[HSE06] 4H-carborundum, Fe on the Si site, in its lowest form at each charge (remark: not checked against measurements): defect level E(0/-1) − Ev, hydrostatic strain with ΔV/V₀ = -1.5% = 0.991 eV, defect level E(0/-1) − Ev, hydrostatic strain with ΔV/V₀ = +1.5% = 0.928 eV, (0/-1) charge transition level above the VBM at -2% biaxial strain in the (001) plane = 1.032 eV, (0/-1) charge transition level above the VBM at +2% biaxial strain in the (001) plane = 0.736 eV, CTL (0/-1) from the valence band edge at -1% strain, [100] uniaxial loading, most favourable orientation = 0.973 eV, CTL (0/-1) from the valence band edge at +1% strain, [100] uniaxial loading, most favourable orientation = 0.943 eV
[HSE06] HfZrO4 in Pc, interstitial N, an ordered alloy, in its lowest form at each charge (remark: the same atoms are lower as another defect; not checked against measurements): defect level E(-1/-3) − Ev, hydrostatic strain with ΔV/V₀ = -1.5% = 3.581 eV, defect level E(-1/-3) − Ev, hydrostatic strain with ΔV/V₀ = +1.5% = 3.435 eV, (-1/-3) charge transition level above the VBM at +2% biaxial strain in the (001) plane = 3.411 eV, CTL (-1/-3) referenced to the valence band edge at -1% strain, uniaxial loading along [100] = 3.496 eV, CTL (-1/-3) referenced to the valence band edge at +1% strain, uniaxial loading along [100] = 3.512 eV
[HSE06] α-aluminum(III) oxide, Au on the Al site, in its lowest form at each charge (remark: the supercell may bias an open shell's anisotropy; not checked against measurements): defect level E(0/-1) − Ev, hydrostatic strain with ΔV/V₀ = -1.5% = 3.761 eV, defect level E(0/-1) − Ev, hydrostatic strain with ΔV/V₀ = +1.5% = 3.634 eV, (0/-1) charge transition level above the VBM at -2% biaxial strain in the (001) plane = 3.821 eV, (0/-1) charge transition level above the VBM at +2% biaxial strain in the (001) plane = 3.364 eV, CTL (0/-1) from the valence band edge at -1% strain, [100] uniaxial loading, most favourable orientation = 3.685 eV, CTL (0/-1) from the valence band edge at +1% strain, [100] uniaxial loading, most favourable orientation = 3.603 eV
[HSE06] Si (elemental silicon), native Si interstitial, in its lowest form at each charge: defect level E(+2/0) − Ev, hydrostatic strain with ΔV/V₀ = -1.5% = 0.635 eV, defect level E(+2/0) − Ev, hydrostatic strain with ΔV/V₀ = +1.5% = 0.635 eV, thermodynamic transition level +2/0 above the valence band edge for -2% biaxial strain on (001), in the most stable defect orientation = 0.519 eV, thermodynamic transition level +2/0 above the valence band edge for +2% biaxial strain on (001), in the most stable defect orientation = 0.436 eV, CTL (+2/0) from the valence band edge at -1% strain, [110] uniaxial loading, most favourable orientation = 0.539 eV, CTL (+2/0) from the valence band edge at +1% strain, [110] uniaxial loading, most favourable orientation = 0.561 eV
[HSE06] wurtzite AlN in P63mc, Ru on Al's site, in its lowest form at each charge (remark: the spin is unsure; not checked against measurements): defect level E(0/-1) − Ev, hydrostatic strain with ΔV/V₀ = -1.5% = 3.521 eV, defect level E(0/-1) − Ev, hydrostatic strain with ΔV/V₀ = +1.5% = 3.439 eV, (0/-1) charge transition level above the VBM at -2% biaxial strain in the (001) plane = 3.770 eV, (0/-1) charge transition level above the VBM at +2% biaxial strain in the (001) plane = 3.139 eV, CTL (0/-1) from the valence band edge at -1% strain, [100] uniaxial loading, most favourable orientation = 3.577 eV, CTL (0/-1) from the valence band edge at +1% strain, [100] uniaxial loading, most favourable orientation = 3.454 eV
[HSE06] α-quartz SiO2 in P3221, Cr on Si's site, in its lowest form at each charge (remark: the supercell may bias an open shell's anisotropy; not checked against measurements): defect level E(+1/0) − Ev, hydrostatic strain with ΔV/V₀ = -1.5% = 1.559 eV, defect level E(+1/0) − Ev, hydrostatic strain with ΔV/V₀ = +1.5% = 1.519 eV, (+1/0) charge transition level above the VBM at -2% biaxial strain in the (001) plane = 1.587 eV, (+1/0) charge transition level above the VBM at +2% biaxial strain in the (001) plane = 1.479 eV, CTL (+1/0) from the valence band edge at -1% strain, [100] uniaxial loading, most favourable orientation = 1.547 eV, CTL (+1/0) from the valence band edge at +1% strain, [100] uniaxial loading, most favourable orientation = 1.514 eV
[HSE06] C in Fd-3m, As on C's site next to N on C's site, in its lowest form at each charge: defect level E(+1/0) − Ev, hydrostatic strain with ΔV/V₀ = -1.5% = 2.907 eV, defect level E(+1/0) − Ev, hydrostatic strain with ΔV/V₀ = +1.5% = 2.913 eV, thermodynamic transition level +1/0 above the valence band edge for -2% biaxial strain on (001), in the most stable defect orientation = 2.362 eV, thermodynamic transition level +1/0 above the valence band edge for +2% biaxial strain on (001), in the most stable defect orientation = 2.480 eV, CTL (+1/0) from the valence band edge at -1% strain, [110] uniaxial loading, most favourable orientation = 2.691 eV, CTL (+1/0) from the valence band edge at +1% strain, [110] uniaxial loading, most favourable orientation = 2.771 eV
[HSE06] beta-Si3N4 in P63/m, Y on Si's site, in its lowest form at each charge (remark: the supercell may bias an open shell's anisotropy; not checked against measurements): defect level E(+1/0) − Ev, hydrostatic strain with ΔV/V₀ = -1.5% = 0.623 eV, defect level E(+1/0) − Ev, hydrostatic strain with ΔV/V₀ = +1.5% = 0.182 eV, (+1/0) charge transition level above the VBM at +2% biaxial strain in the (001) plane = 0.269 eV, CTL (+1/0) from the valence band edge at -1% strain, [100] uniaxial loading, most favourable orientation = 0.521 eV, CTL (+1/0) from the valence band edge at +1% strain, [100] uniaxial loading, most favourable orientation = 0.439 eV
[HSE06] GaN (gallium mononitride), F on the N site, in its lowest form at each charge (remark: not checked against measurements): defect level E(+2/0) − Ev, hydrostatic strain with ΔV/V₀ = -1.5% = 2.694 eV, defect level E(+2/0) − Ev, hydrostatic strain with ΔV/V₀ = +1.5% = 2.711 eV, (+2/0) charge transition level above the VBM at -2% biaxial strain in the (001) plane = 2.520 eV, (+2/0) charge transition level above the VBM at +2% biaxial strain in the (001) plane = 2.687 eV, CTL (+2/0) from the valence band edge at -1% strain, [100] uniaxial loading, most favourable orientation = 2.598 eV, CTL (+2/0) from the valence band edge at +1% strain, [100] uniaxial loading, most favourable orientation = 2.665 eV
[HSE06] monoclinic HfO2 in P21/c, Au on Hf's site, in its lowest form at each charge (remark: not checked against measurements): defect level E(+1/-1) − Ev, hydrostatic strain with ΔV/V₀ = -1.5% = 1.429 eV, defect level E(+1/-1) − Ev, hydrostatic strain with ΔV/V₀ = +1.5% = 1.344 eV, (+1/-1) charge transition level above the VBM at -2% biaxial strain in the (001) plane = 1.709 eV, (+1/-1) charge transition level above the VBM at +2% biaxial strain in the (001) plane = 1.164 eV, CTL (+1/-1) referenced to the valence band edge at -1% strain, uniaxial loading along [100] = 1.410 eV, CTL (+1/-1) referenced to the valence band edge at +1% strain, uniaxial loading along [100] = 1.357 eV
[HSE06] MgO in Fm-3m, N on O's site next to a vacancy of O, in its lowest form at each charge (remark: the supercell may bias an open shell's anisotropy; not checked against measurements): defect level E(+1/0) − Ev, hydrostatic strain with ΔV/V₀ = -1.5% = 3.133 eV, defect level E(+1/0) − Ev, hydrostatic strain with ΔV/V₀ = +1.5% = 3.183 eV, thermodynamic transition level +1/0 above the valence band edge for -2% biaxial strain on (001), in the most stable defect orientation = 3.076 eV, thermodynamic transition level +1/0 above the valence band edge for +2% biaxial strain on (001), in the most stable defect orientation = 3.183 eV, CTL (+1/0) from the valence band edge at -1% strain, [110] uniaxial loading, most favourable orientation = 3.130 eV, CTL (+1/0) from the valence band edge at +1% strain, [110] uniaxial loading, most favourable orientation = 3.127 eV
[HSE06] monoclinic gallium sesquioxide, Tc on the Ga site, in its lowest form at each charge (remark: the supercell may bias an open shell's anisotropy; not checked against measurements): defect level E(+1/0) − Ev, hydrostatic strain with ΔV/V₀ = -1.5% = 3.560 eV, defect level E(+1/0) − Ev, hydrostatic strain with ΔV/V₀ = +1.5% = 3.525 eV, (+1/0) charge transition level above the VBM at -2% biaxial strain in the (001) plane = 3.610 eV, (+1/0) charge transition level above the VBM at +2% biaxial strain in the (001) plane = 3.369 eV, CTL (+1/0) referenced to the valence band edge at -1% strain, uniaxial loading along [100] = 3.547 eV, CTL (+1/0) referenced to the valence band edge at +1% strain, uniaxial loading along [100] = 3.536 eV
[HSE06] cubic yttrium sesquioxide in #206, N on the O site, in its lowest form at each charge (remark: the supercell may bias an open shell's anisotropy; not checked against measurements): defect level E(0/-1) − Ev, hydrostatic strain with ΔV/V₀ = -1.5% = 2.456 eV, defect level E(0/-1) − Ev, hydrostatic strain with ΔV/V₀ = +1.5% = 2.424 eV, thermodynamic transition level 0/-1 above the valence band edge for -2% biaxial strain on (001), in the most stable defect orientation = 2.472 eV, thermodynamic transition level 0/-1 above the valence band edge for +2% biaxial strain on (001), in the most stable defect orientation = 2.373 eV, CTL (0/-1) from the valence band edge at -1% strain, [110] uniaxial loading, most favourable orientation = 2.444 eV, CTL (0/-1) from the valence band edge at +1% strain, [110] uniaxial loading, most favourable orientation = 2.436 eV
[HSE06] InGaZnO₄ (indium gallium zinc oxide) in #10, Zn-on-In antisite defect, with its cations ordered, in its lowest form at each charge (remark: the supercell may bias an open shell's anisotropy; not checked against measurements): defect level E(+1/0) − Ev, hydrostatic strain with ΔV/V₀ = -1.5% = 0.109 eV, defect level E(+1/0) − Ev, hydrostatic strain with ΔV/V₀ = +1.5% = 0.199 eV, (+1/0) charge transition level above the VBM at -2% biaxial strain in the (001) plane = 0.138 eV, CTL (+1/0) referenced to the valence band edge at -1% strain, uniaxial loading along [100] = 0.179 eV, CTL (+1/0) referenced to the valence band edge at +1% strain, uniaxial loading along [100] = 0.125 eV
[HSE06] InP (indium monophosphide), Li on the In site, in its lowest form at each charge: defect level E(-1/-2) − Ev, hydrostatic strain with ΔV/V₀ = -1.5% = 0.289 eV, defect level E(-1/-2) − Ev, hydrostatic strain with ΔV/V₀ = +1.5% = 0.329 eV, thermodynamic transition level -1/-2 above the valence band edge for +2% biaxial strain on (001), in the most stable defect orientation = 0.219 eV, CTL (-1/-2) from the valence band edge at -1% strain, [110] uniaxial loading, most favourable orientation = 0.269 eV, CTL (-1/-2) from the valence band edge at +1% strain, [110] uniaxial loading, most favourable orientation = 0.295 eV
[HSE06] hexagonal La2O3 in P-3m1, Al on La's site next to interstitial H, in its lowest form at each charge (remark: not checked against measurements): defect level E(+1/-1) − Ev, hydrostatic strain with ΔV/V₀ = -1.5% = 3.599 eV, defect level E(+1/-1) − Ev, hydrostatic strain with ΔV/V₀ = +1.5% = 3.598 eV, (+1/-1) charge transition level above the VBM at -2% biaxial strain in the (001) plane = 3.626 eV, (+1/-1) charge transition level above the VBM at +2% biaxial strain in the (001) plane = 3.493 eV, CTL (+1/-1) from the valence band edge at -1% strain, [100] uniaxial loading, most favourable orientation = 3.576 eV, CTL (+1/-1) from the valence band edge at +1% strain, [100] uniaxial loading, most favourable orientation = 3.587 eV
[HSE06] hafnon (hafnium(IV) silicate), vacant Si site neighboring a vacant O site, in its lowest form at each charge (remark: the supercell may bias an open shell's anisotropy; not checked against measurements): defect level E(-2/-3) − Ev, hydrostatic strain with ΔV/V₀ = -1.5% = 6.195 eV, defect level E(-2/-3) − Ev, hydrostatic strain with ΔV/V₀ = +1.5% = 6.098 eV, (-2/-3) charge transition level above the VBM at -2% biaxial strain in the (001) plane = 6.140 eV, (-2/-3) charge transition level above the VBM at +2% biaxial strain in the (001) plane = 6.156 eV, CTL (-2/-3) from the valence band edge at -1% strain, [100] uniaxial loading, most favourable orientation = 6.180 eV, CTL (-2/-3) from the valence band edge at +1% strain, [100] uniaxial loading, most favourable orientation = 6.185 eV
[HSE06] monoclinic zirconium(IV) oxide, vacant O site neighboring N on the O site, in its lowest form at each charge (remark: the supercell may bias an open shell's anisotropy; its two charges lie on unlike sites or axes; not checked against measurements): defect level E(0/-1) − Ev, hydrostatic strain with ΔV/V₀ = -1.5% = 4.422 eV, defect level E(0/-1) − Ev, hydrostatic strain with ΔV/V₀ = +1.5% = 4.382 eV, (0/-1) charge transition level above the VBM at -2% biaxial strain in the (001) plane = 4.553 eV, (0/-1) charge transition level above the VBM at +2% biaxial strain in the (001) plane = 4.297 eV, CTL (0/-1) referenced to the valence band edge at -1% strain, uniaxial loading along [100] = 4.447 eV, CTL (0/-1) referenced to the valence band edge at +1% strain, uniaxial loading along [100] = 4.354 eV
[HSE06] zinc-blende Si₀.₅Ge₀.₅, Pd on the Si site, an ordered alloy, in its lowest form at each charge (remark: the same atoms are lower as another defect; the spin is unsure; not checked against measurements): defect level E(0/-1) − Ev, hydrostatic strain with ΔV/V₀ = -1.5% = 0.740 eV, defect level E(0/-1) − Ev, hydrostatic strain with ΔV/V₀ = +1.5% = 0.733 eV, thermodynamic transition level 0/-1 above the valence band edge for -2% biaxial strain on (001), in the most stable defect orientation = 0.776 eV, thermodynamic transition level 0/-1 above the valence band edge for +2% biaxial strain on (001), in the most stable defect orientation = 0.486 eV, CTL (0/-1) from the valence band edge at -1% strain, [110] uniaxial loading, most favourable orientation = 0.694 eV, CTL (0/-1) from the valence band edge at +1% strain, [110] uniaxial loading, most favourable orientation = 0.661 eV
[HSE06] zinc-blende ZnS in #216, Cu on the Zn site, in its lowest form at each charge (remark: not checked against measurements): defect level E(0/-1) − Ev, hydrostatic strain with ΔV/V₀ = -1.5% = 1.060 eV, defect level E(0/-1) − Ev, hydrostatic strain with ΔV/V₀ = +1.5% = 1.079 eV, thermodynamic transition level 0/-1 above the valence band edge for -2% biaxial strain on (001), in the most stable defect orientation = 1.046 eV, thermodynamic transition level 0/-1 above the valence band edge for +2% biaxial strain on (001), in the most stable defect orientation = 1.070 eV, CTL (0/-1) from the valence band edge at -1% strain, [110] uniaxial loading, most favourable orientation = 1.043 eV, CTL (0/-1) from the valence band edge at +1% strain, [110] uniaxial loading, most favourable orientation = 1.070 eV
[HSE06] BN (boron nitride) in #216, Cu on the B site, in its lowest form at each charge (remark: not checked against measurements): defect level E(0/-1) − Ev, hydrostatic strain with ΔV/V₀ = -1.5% = 1.906 eV, defect level E(0/-1) − Ev, hydrostatic strain with ΔV/V₀ = +1.5% = 1.850 eV, thermodynamic transition level 0/-1 above the valence band edge for -2% biaxial strain on (001), in the most stable defect orientation = 1.893 eV, thermodynamic transition level 0/-1 above the valence band edge for +2% biaxial strain on (001), in the most stable defect orientation = 1.588 eV, CTL (0/-1) from the valence band edge at -1% strain, [110] uniaxial loading, most favourable orientation = 1.836 eV, CTL (0/-1) from the valence band edge at +1% strain, [110] uniaxial loading, most favourable orientation = 1.858 eV
[HSE06] bromellite (beryllium monoxide), H interstitial neighboring the H interstitial, in its lowest form at each charge (remark: the pair may not be bound; not checked against measurements): defect level E(0/-2) − Ev, hydrostatic strain with ΔV/V₀ = -1.5% = 7.001 eV, defect level E(0/-2) − Ev, hydrostatic strain with ΔV/V₀ = +1.5% = 6.851 eV, (0/-2) charge transition level above the VBM at -2% biaxial strain in the (001) plane = 7.037 eV, (0/-2) charge transition level above the VBM at +2% biaxial strain in the (001) plane = 6.682 eV, CTL (0/-2) from the valence band edge at -1% strain, [100] uniaxial loading, most favourable orientation = 6.954 eV, CTL (0/-2) from the valence band edge at +1% strain, [100] uniaxial loading, most favourable orientation = 6.881 eV